Simulation summary

Compound; Case; Method; Remark; ΔE, separated reactants → adsorbed products [eV]
bare TiN(100) surface; "reaction hexyne → C6H9* + H* (by C-H scission, with the H going to the surface's N; hexyne = 3-hexyne), 1.16 nm² supercell"; r2SCAN+rVV10; not checked against measurements; -0.33